| Compound | Symmetry | System | Functional | Bulk modulus [GPa] |
|---|---|---|---|---|
| tetragonal PdPtSi | P4/mmm, no. 123 | 2 + 2 superlattice | r2SCAN | 200 |